{"compound": "Mo2TiN3", "space_group": "P-3m1", "method": "PBE", "DOS within ~0.4 eV of E_F [states/eV per atom]": 0.401}
{"compound": "BaMn4O8", "space_group": "R-3m", "method": "PBEsol", "DOS within ~0.4 eV of E_F [states/eV per atom]": 0.406, "degree of spin polarisation around E_F [%]": -99.45, "maximum local spin moment [μB]": 2.381}
{"compound": "WNbO5", "space_group": "Pmc21", "method": "PBEsol", "DOS within ~0.4 eV of E_F [states/eV per atom]": 0.270}
{"compound": "TaSi3C2Ge2", "space_group": "P3m1", "method": "rev-vdW-DF2", "DOS within ~0.4 eV of E_F [states/eV per atom]": 0.380}
{"compound": "Pd2Pt2GeSi", "space_group": "Cm", "system": "-1.2% [010] uniaxial strain", "method": "PBEsol", "DOS within ~0.4 eV of E_F [states/eV per atom]": 0.312, "strain energy per atom [meV atom⁻¹]": 0.658, "uniaxial stress (+ tensile, − compressive) [GPa]": -1.255}
{"compound": "Nb2CN", "space_group": "R-3m", "system": "(0001) biaxial strain, ε = -0.75%", "method": "PBEsol", "DOS within ~0.4 eV of E_F [states/eV per atom]": 0.417, "average in-plane stress (σ_xx + σ_yy)/2 (tensile > 0) [GPa]": -4.016}
{"compound": "In2ZnP2I2", "space_group": "R3m", "method": "LDA", "DOS within ~0.4 eV of E_F [states/eV per atom]": 0.291}
{"compound": "WGeSi", "space_group": "Cm", "system": "+1.6% uniaxial strain along [001], other dimensions held", "method": "PBEsol", "DOS within ~0.4 eV of E_F [states/eV per atom]": 0.209, "strain energy per atom [meV atom⁻¹]": 4.678, "uniaxial stress (+ tensile, − compressive) [GPa]": 6.523}